AgP2F12, As_P defect in a sheet, substituted fraction x = 1/6; r2SCAN meta-GGA; vacuum work function 9.83 eV
Ta5Mo4Pt (space group P4/mmm, no. 123); GGA-PBEsol (remark: without LO-TO splitting); highest phonon wavenumber at q = 0 (without LO–TO splitting) 251 1/cm
HfNi7Mn8 (space group Fd-3m), far pair; r2SCAN+rVV10 (remark: doubtful); E(pair) − E(isolated defects) -0.069 eV
FeAl2 (space group Fd-3m, no. 227), Ga_Al defect (14-fold site), substituted fraction x = 1/16; GGA-PBEsol (remark: doubtful: the cells may be in different spin or electronic states, so their differences needn't come from the stated change); density of electronic states g(E) within roughly 0.4 eV on either side of the Fermi level 0.609 states/eV per atom; total spin magnetic moment of the cell 0.001 μ_B
Y5RhAu4(1 1 0) slab (space group P4/mmm, no. 123), 10.0 Å thick film; GGA-PBEsol; surface energy σ 1.09 J/m2
Tl2Cu2HfSe4 (space group C2/m, no. 12); PET-OMAD-S (machine-learned potential); E_form -0.64 eV per atom
Fe2Pt3Ni(1 0 1) slab (space group P4/mmm, no. 123), 10.4 Å thick film; r2SCAN meta-GGA; surface energy σ 2.07 J/m2
VAlO3(1 0 0) slab (space group P2_1/m, no. 11), 9.8 Å thick film; HISS (remark: not the ground state); largest on-site spin moment 1.690 μ_B
CoSn2 (space group I4/mcm, no. 140), Sb_Sn defect, substituted fraction x = 1/16; r2SCAN meta-GGA; substitution energy E_sub 0.19 eV
CuSnBiTe3(0 1 0) slab (space group P2_1/m, no. 11), 8.5 Å thick film; r2SCAN meta-GGA; ionization energy 4.84 eV
LaIrRhAs2(1 0 0) slab (space group P4/nmm, no. 129), 8.6 Å thick film; rev-vdW-DF2; density of electronic states g(E) within roughly 0.2 eV on either side of the Fermi level 0.545 states/eV per atom
antifluorite Mg2C, Nb_Mg defect, substituted fraction x = 1/32; HSE06 hybrid DFT (remark: doubtful: the moment doesn't fit the electron count, so bands are partly filled on this k-mesh); calculated width of the largest electronic gap close to EF 1.212 eV; calculated energy separation between the highest filled and lowest empty states 0.000 eV; total spin magnetic moment of the cell 2 μ_B; largest on-site spin moment 1.166 μ_B
TiSnS4(1 1 0) slab (space group Imma, no. 74), 10.0 Å thick film; revTPSS; electron affinity (EA) 5.31 eV
Cr2Ag2SbS6(0 1 0) slab (space group C2/m, no. 12), 16.1 Å thick film; TM; largest on-site spin moment 2.751 μ_B
CaMgIn (space group I4/mmm), Ag substituting for Mg, 1 in 10; r2SCAN meta-GGA; lattice constant c 16.39 Å; mean distance between the dopant and its 8 nearest neighbours 2.980 Å; relative change in volume per atom -1.915 %
BaMnCO3F2 (space group P6_3/m, no. 176), K_Ba defect, substituted fraction x = 1/6; r2SCAN+rVV10; total spin magnetic moment of the cell 29 μ_B; largest on-site spin moment 4.116 μ_B
G-phase MnAl12, Ta_Mn defect, substituted fraction x = 1/4; GGA-PBEsol; density of electronic states g(E) within roughly 0.4 eV on either side of the Fermi level 0.341 states/eV per atom
β-Nb2C (space group P-31m), La substituting for Nb, 5.56% La; MS0; density of electronic states g(E) within roughly 0.4 eV on either side of the Fermi level 0.542 states/eV per atom
Cr2Al3(0 0 1) slab (space group P4_132, no. 213), 9.7 Å thick film; GGA-PBEsol (remark: doubtful); avg. NN distance rNN 2.493 Å; slab thickness between the outermost nuclei 9.108 Å; smallest interatomic separation 2.239 Å
ZrTeHI (space group R3m, no. 160); rVV10; volume 23.5 Å^3/atom
ScAl3N4 (space group Amm2, no. 38), C_N defect (next to 4 Al), substituted fraction x = 1/32; DD-RSH-CAM (remark: doubtful); calculated width of the largest electronic gap close to EF 2.491 eV
clinopyroxene NaFeGe2O6, neutral V_O defect (2-fold site), 40-atom supercell, referenced to the pure elements; r2SCAN+rVV10 (remark: not the ground state; doubtful: it includes the strain energy of another functional's geometry); formation energy 3.66 eV
Sn2GeSSe5 (space group Cm, no. 8); rev-vdW-DF2 (remark: doubtful: the gap is so narrow that the bands may be inverted); hole effective mass (harmonic mean over directions) 0.864 m_e
CsMnTe2 (space group P-1, no. 2), neutral Li_i defect, calculated in a cell of 32 atoms; B3LYP (remark: doubtful); calculated width of the largest electronic gap close to EF 0.511 eV; calculated energy separation between the highest filled and lowest empty states 0.000 eV; total spin magnetic moment of the cell 0.000 μ_B; largest on-site spin moment 4.213 μ_B